DFT results

Calculations on ZnAl2SeS3 [P1] with DFT (r2SCAN) yield a √⟨u_a²⟩ of Zn at 298 K of 0.105 Å, an RMS atomic displacement (Zn, b axis, 298 K) of 0.104 Å, a square root of the c-axis mean-square displacement (MSD) of Zn at 298 K of 0.107 Å, a √⟨u_a²⟩ of Al at 298 K of 0.094 Å, an RMS atomic displacement (Al, b axis, 298 K) of 0.095 Å and a square root of the c-axis mean-square displacement (MSD) of Al at 298 K of 0.090 Å. Calculations on Nb₆VPt [Pm-3] with DFT (r2SCAN) yield a magnon stiffness constant D of 463 meV Å² and an exchange stiffness A of 2.1 pJ/m. Calculations on VPd₂ [Immm] with r2SCAN with spin–orbit coupling yield a V orbital magnetic moment (spin quantization axis along c) of 0.016 μ_B, a vanadium orbital moment m_orb for the [1 0.61 0] spin direction of 0.001 μ_B and a palladium orbital moment m_orb for the [1 0.61 0] spin direction of 0.004 μ_B. Calculations on CrGeIrO₆ [P4₂nm] with r2SCAN+U yield a chromium electric field gradient (V_zz) of -1.95 ×10²¹ V/m². Calculations on a Nd monovacancy in double perovskite Sr₂NdTaO₆ with r2SCAN with HSE06 band edges yield an emission FWHM at 300 K for electron capture in charge state -2 of 0.70 eV. With r2SCAN with spin–orbit coupling, we obtain for manganese borohydride (Mn(BH₄)₂) [P-4n2] a magnetic anisotropy constant K of -0.026 MJ/m³. With r2SCAN with HSE06 band edges, we obtain for a substitutional Gd impurity at the Cd site in ordered Mg₀.₂₅Cd₀.₇₅O [Pmmm] (Wyckoff 2t, x = 0.5, y = 0.5, z = 0.24) (remark: further charges may be stable; Its formation energy is below zero at every Fermi level, so either the crystal takes up this defect in bulk, or a competing phase that would limit it isn't listed; 4f levels left out) an E(+1/0) - E_VBM of 1.28 eV. With DFT (r2SCAN), we obtain for CaAuIn2 [Cmcm] a magnitude of C_Q(Au) of 84.1 MHz and a highest-frequency Au NQR line of 43.6 MHz. Calculations on Ba₃Sr₂As₃ [P6₃/mcm] with r2SCAN+rVV10 yield a cell volume per atom of 34.4 Å^3/atom. Calculations on a substitutional W impurity at the Sb site in BiSb₃O₉ [P2₁/m] (Wyck. 2a, frac. coords. 0 0 0) with r2SCAN with HSE06 band edges (remark: further charges may be stable) yield an E(+1/0) - E_VBM of 3.12 eV and an E_CBM - E(+1/0) of 0.56 eV. Calculations on a substitutional vanadium impurity at the Ir site in iridium trifluoride (IrF₃) [R-3c] (growth conditions giving the lowest defect formation energy) with r2SCAN with HSE06 band edges (remark: further charges may be stable) yield a formation energy for E_F in the middle of the band gap of 0.40 eV. With r2SCAN+rVV10, we obtain for an Au (001) coating on HfC (110) an ideal work of separation (W_sep) of 3.04 J/m², a min(W_sep, 2γ_metal) of 2.79 J/m², a wetting angle of 0 degrees and a film–substrate separation of 1.28 Å.